Computed values

[r2SCAN+rVV10] amorphous O₀.₆₃₆₄Zr₀.₁₈₁₈Al₀.₁₈₁₈ (remark: a learned potential made the glass): Cahill minimum lattice thermal conductivity at room temperature = 1.2 W/mK, high-T Cahill-Watson-Pohl minimum thermal conductivity = 1.4 W/mK, longitudinal speed of sound = 6.50 km/s, transverse sound speed cT = 3.42 km/s